Task: estimate the r²SCAN+rVV10 result for the removal of one surface atom as SiF4(g) on 4H-SiC(0001), with one H on each top Si atom, after adsorbing 6.1 HF per nm² (0.98 nm² cell) (remark: not checked against measurements; a rebuilt layer, which a real surface needn't reach; an upper bound; on the hexagonally stacked one of this polytype's two terraces).
Answer: minimum removal energy over the sites sampled, any ligands coming from the surface 3.38 eV

Q: What does scalar-relativistic Hartree-Fock give for a free pair of neutral rhodium and tantalum atoms (lowest electronic state found, relative to the separate atoms) (remark: not checked against measurements; lacks spin-orbit coupling, which matters here)?
A: The pair interaction energy at an interatomic distance of 1.8 Å is 3.481 eV and the pair interaction energy at an interatomic distance of 2 Å is 1.377 eV.